Task: estimate the LAK on r2SCAN geometries result for an O atom (neighbours Zn at 1.95 Å (which has 4 O), In at 2.08 Å (4 O), In at 2.20 Å (6 O), Zn at 2.22 Å (5 O); 2.69 Å from the defect) at an O vacancy holding one H (charge +1; as H on metal; the missing O was bonded to 1 In and 3 Zn; nearest metals In at 2.0 Å, Zn at 2.1 Å, Zn at 2.2 Å, Zn at 2.7 Å and Zn at 3.2 Å) in amorphous indium gallium zinc oxide with an atomic ratio of In:Ga:Zn = 3:1:1 (remark: such values missed their lab check; a learned potential made the glass).
Answer: quadrupole coupling C_Q of ¹⁷O 4.78 MHz and field-gradient asymmetry η 0.23

Task: estimate the HSE06 on r2SCAN geometries result for an O atom (bonded to 1 In, 1 Ga and 1 Zn; to 1 In, 1 Ga and 2 Zn without the defect; 2.16 Å from the defect) at an O vacancy (charge 0; the missing O was bonded to 2 In and 1 Ga; nearest metals In at 1.7 Å, In at 1.8 Å, Ga at 2.2 Å, Ga at 2.9 Å and In at 3.4 Å) in reduced-density amorphous InGaZnO4 (ρ = 5.24 g cm⁻³) (remark: such values missed their lab check; a learned potential made the glass; the sign means little, as η is near 1).
Answer: quadrupole coupling C_Q of ¹⁷O -3.35 MHz

Task: estimate the DFT (r2SCAN) result for an O atom (bonded to 4 In; 3.93 Å from the defect) at an O vacancy holding one H (charge +1; as H on metal; the missing O was bonded to 1 In and 2 Ga; nearest metals Ga at 1.8 Å, In at 2.3 Å, Ga at 2.7 Å, In at 3.6 Å and In at 3.6 Å) in amorphous In-Ga-Zn oxide (In:Ga:Zn = 4:1:1) (remark: such values missed their lab check; a learned potential made the glass).
Answer: quadrupole coupling C_Q of ¹⁷O -1.77 MHz and field-gradient asymmetry η 0.20

Task: estimate the DFT (r2SCAN) result for an O atom (bonded to 2 Ga and 1 Zn; 3.34 Å from the defect) at an O vacancy (charge 0; the missing O was bonded to 2 Ga and 1 Zn; nearest metals Ga at 1.6 Å, Ga at 1.7 Å, Zn at 1.8 Å, Ga at 3.7 Å and Zn at 3.9 Å) in amorphous In-Ga-Zn oxide (In:Ga:Zn = 1:3:2) (remark: such values missed their lab check; a learned potential made the glass).
Answer: quadrupole coupling C_Q of ¹⁷O 5.45 MHz and field-gradient asymmetry η 0.69

Q: What does HSE06 on r2SCAN geometries give for an O atom (bonded to 2 In and 1 Zn at 1.95 to 2.12 Å) in amorphous In-Ga-Zn oxide (In:Ga:Zn = 4:2:3) (defect-free, quenched sample 3) (remark: such values missed their lab check; a learned potential made the glass)?
A: The quadrupole coupling C_Q of ¹⁷O is 6.34 MHz.

Q: What does DFT (r2SCAN) give for an O atom (neighbours In at 2.10 Å (which has 4 O), In at 2.12 Å (5 O), In at 2.21 Å (5 O); 2.67 Å from the defect) at an O vacancy holding one H (charge +1; as H on metal; the missing O was bonded to 3 In; nearest metals In at 2.2 Å, In at 2.2 Å, In at 2.3 Å, In at 3.8 Å and In at 3.8 Å) in In2O3 (amorphous) (remark: such values missed their lab check; a learned potential made the glass)?
A: The quadrupole coupling C_Q of ¹⁷O is 5.17 MHz and the field-gradient asymmetry η is 0.28.

Q: What does DFT (r2SCAN) give for an O atom (bonded to 1 In and 2 Ga; 1.71 Å from the defect) at interstitial H (charge +1; as a hydroxyl; nearest metals In at 2.5 Å, In at 2.7 Å, In at 2.7 Å, Ga at 2.8 Å and Ga at 2.9 Å) in amorphous In-Ga oxide (In:Ga = 3:1) (remark: such values missed their lab check; a learned potential made the glass; includes a lasting rearrangement of the glass)?
A: The quadrupole coupling C_Q of ¹⁷O is -3.52 MHz and the field-gradient asymmetry η is 0.75.

Q: What does HSE06 on r2SCAN geometries give for an O atom (bonded to 4 In; 2.78 Å from the defect) at interstitial H (charge +1; as a hydroxyl; nearest metals In at 2.4 Å, In at 2.6 Å, In at 2.8 Å, In at 2.9 Å and In at 3.4 Å) in amorphous indium gallium zinc oxide with an atomic ratio of In:Ga:Zn = 3:1:2 (remark: such values missed their lab check; a learned potential made the glass)?
A: The quadrupole coupling C_Q of ¹⁷O is 1.94 MHz.

Task: estimate the HSE06 on r2SCAN geometries result for an O atom (bonded to 1 In and 3 Zn at 1.97 to 2.16 Å) in amorphous indium gallium zinc oxide with an atomic ratio of In:Ga:Zn = 2:1:1 (quenched structure 5, no defects) (remark: such values missed their lab check; a learned potential made the glass).
Answer: quadrupole coupling C_Q of ¹⁷O 3.22 MHz

Task: estimate the LAK on r2SCAN geometries result for an O atom (bonded to 2 Ga; 3.08 Å from the defect) at an O vacancy (charge +2; the missing O was bonded to 4 Ga; nearest metals Ga at 2.1 Å, Ga at 2.2 Å, Ga at 2.3 Å, Ga at 2.4 Å and Ga at 3.3 Å) in Ga2O3 (amorphous) (remark: such values missed their lab check; a learned potential made the glass).
Answer: quadrupole coupling C_Q of ¹⁷O 4.54 MHz

Task: estimate the HSE06 on r2SCAN geometries result for an O atom (bonded to 1 In and 3 Zn at 1.97 to 2.24 Å) in In-Zn-O in the amorphous phase (In:Zn at. ratio 1:3) (quenched structure 4, no defects) (remark: such values missed their lab check; a learned potential made the glass).
Answer: quadrupole coupling C_Q of ¹⁷O 2.54 MHz

Task: estimate the HSE06 on r2SCAN geometries result for an O atom (bonded to 1 Ga and 2 Zn; 2.92 Å from the defect) at interstitial H (charge -1; as a hydroxyl; nearest metals Zn at 2.4 Å, Ga at 2.6 Å, Ga at 2.7 Å, Zn at 3.0 Å and Ga at 3.0 Å) in amorphous indium gallium zinc oxide with an atomic ratio of In:Ga:Zn = 1:1:2 (remark: such values missed their lab check; a learned potential made the glass; metals trap two of the electrons, and in HSE06 such forms are almost never as stable as charge +1; the sign means little, as η is near 1).
Answer: quadrupole coupling C_Q of ¹⁷O 4.77 MHz

Q: What does LAK on r2SCAN geometries give for an O atom (bonded to 4 In; 2.80 Å from the defect) at an O vacancy holding one H (charge -1; as H on metal; the missing O was bonded to 4 In; nearest metals In at 2.2 Å, In at 2.2 Å, In at 2.2 Å, In at 2.3 Å and In at 3.6 Å) in amorphous indium gallium zinc oxide with an atomic ratio of In:Ga:Zn = 10:1:1 (remark: such values missed their lab check; a learned potential made the glass; it may ionize in a larger cell; metals trap two of the electrons, and in HSE06 such forms are almost never as stable as charge +1)?
A: The quadrupole coupling C_Q of ¹⁷O is 1.57 MHz.

Q: What does HSE06 on r2SCAN geometries give for an O atom (bonded to 1 In and 3 Zn; 3.74 Å from the defect) at interstitial H (charge -1; as H on metal; nearest metals Zn at 1.6 Å, In at 2.0 Å, Zn at 3.0 Å, Ga at 3.1 Å and Zn at 3.2 Å) in amorphous indium gallium zinc oxide with an atomic ratio of In:Ga:Zn = 5:1:6 (remark: such values missed their lab check; a learned potential made the glass; usually not the lowest form at this charge)?
A: The quadrupole coupling C_Q of ¹⁷O is -2.94 MHz.

Task: estimate the DFT (r2SCAN) result for an O atom (bonded to 1 In, 1 Ga and 1 Zn at 1.87 to 2.18 Å) in amorphous indium gallium zinc oxide with an atomic ratio of In:Ga:Zn = 5:1:3 (quenched structure 2, no defects) (remark: such values missed their lab check; a learned potential made the glass).
Answer: quadrupole coupling C_Q of ¹⁷O 3.66 MHz and field-gradient asymmetry η 0.88

Task: estimate the HSE06 on r2SCAN geometries result for an O atom (bonded to 2 In and 2 Ga; 3.30 Å from the defect) at an O vacancy (charge 0; the missing O was bonded to 1 In, 1 Ga and 1 Zn; nearest metals Ga at 1.4 Å, Zn at 2.0 Å, In at 2.0 Å, In at 3.3 Å and Zn at 3.4 Å) in amorphous indium gallium zinc oxide with an atomic ratio of In:Ga:Zn = 2:3:1 (remark: such values missed their lab check; a learned potential made the glass).
Answer: quadrupole coupling C_Q of ¹⁷O 1.94 MHz

Q: What does LAK on r2SCAN geometries give for an O atom (bonded to 1 In, 1 Ga and 1 Zn; 3.39 Å from the defect) at an O vacancy holding one H (charge +1; as H on metal; the missing O was bonded to 3 In; nearest metals In at 2.1 Å, In at 2.1 Å, In at 2.6 Å, In at 3.3 Å and Zn at 3.5 Å) in amorphous In-Ga-Zn oxide (In:Ga:Zn = 2:1:2) (remark: such values missed their lab check; a learned potential made the glass)?
A: The quadrupole coupling C_Q of ¹⁷O is 3.38 MHz.

Task: estimate the DFT (r2SCAN) result for an O atom (bonded to 1 In and 3 Zn; 3.87 Å from the defect) at interstitial H (charge +1; as a hydroxyl; nearest metals Ga at 2.4 Å, Zn at 2.6 Å, In at 2.6 Å, Ga at 3.1 Å and Ga at 3.5 Å) in amorphous In-Ga-Zn oxide (In:Ga:Zn = 1:1:4) (remark: such values missed their lab check; a learned potential made the glass; the sign means little, as η is near 1).
Answer: quadrupole coupling C_Q of ¹⁷O -2.44 MHz and field-gradient asymmetry η 0.94